DFT results

Crystal & Symmetry & System & Theory & Result \\
\hline
ZrSiC$_{2}$ & No. 186 & -1.5% axial strain in the [0001] direction & r²SCAN & lowest q = 0 optical phonon frequency ν$_{opt}$ (minus sign if imaginary) 26.13 cm⁻¹; average ε$_{∞}$ 12.03; zero-frequency electronic refractive index (directional average) 3.468 \\
BaCaTi2O6 & Fm-3m & - & rigid-ion Morse (force field) & lowest q = 0 optical phonon frequency ν$_{opt}$ (minus sign if imaginary) 45.29 cm⁻¹ \\
Cd$_{2}$Zn$_{2}$S$_{3}$Se & No. 156 & +3% equibiaxial strain in (0001), other strain components zero & PET-OMAD-S (machine-learned potential) & lowest q = 0 optical phonon frequency ν$_{opt}$ (minus sign if imaginary) 33.94 cm⁻¹ \\
Fe4Co3Pd & Im-3m & - & SevenNet-l3i5 (machine-learned potential) & lowest q = 0 optical phonon frequency ν$_{opt}$ (minus sign if imaginary) -73.06 cm⁻¹ \\
Si$_{2}$CGe & No. 122 & +1.5% (100) biaxial strain & PBEsol & lowest q = 0 optical phonon frequency ν$_{opt}$ (minus sign if imaginary) 145.0 cm⁻¹ \\
ReO3-type WO$_{3}$ & - & - & rev-vdW-DF2 & lowest q = 0 optical phonon frequency ν$_{opt}$ (minus sign if imaginary) -264.6 cm⁻¹ \\
GaB5N5P & P3m1 & - & PET-OMat-S (machine-learned potential) & lowest q = 0 optical phonon frequency ν$_{opt}$ (minus sign if imaginary) 131.5 cm⁻¹ \\
TaNb2PO10 & P4mm & - & SevenNet-l3i5 (machine-learned potential) & lowest q = 0 optical phonon frequency ν$_{opt}$ (minus sign if imaginary) -211.2 cm⁻¹ \\
K$_{3}$ClI$_{2}$ & No. 164 & - & r²SCAN & lowest q = 0 optical phonon frequency ν$_{opt}$ (minus sign if imaginary) 45.31 cm⁻¹; average ε$_{∞}$ 2.609; zero-frequency electronic refractive index (directional average) 1.615; signed birefringence (n$_{ε}$ − n$_{ω}$) -0.009 \\
HfTi3MoN5 & R3m & - & SevenNet-l3i5 (machine-learned potential) & lowest q = 0 optical phonon frequency ν$_{opt}$ (minus sign if imaginary) -131.0 cm⁻¹ \\
ZrHfO4 & P-4m2 & at 6 GPa & PET-OMAD-S (machine-learned potential) & lowest q = 0 optical phonon frequency ν$_{opt}$ (minus sign if imaginary) 123.3 cm⁻¹ \\
ZrP$_{2}$S$_{6}$ & No. 43 & - & MACE-MPA-0 (machine-learned potential) & lowest q = 0 optical phonon frequency ν$_{opt}$ (minus sign if imaginary) 26.10 cm⁻¹ \\